Simulation summary

[PBEsol] GaZr₂C MAX phase: mean atomic volume = 16.6 Å³ per atom
[PBEsol] NbRbCsCl₄Br₂ in I4̄m2: mean atomic volume = 29.9 Å³ per atom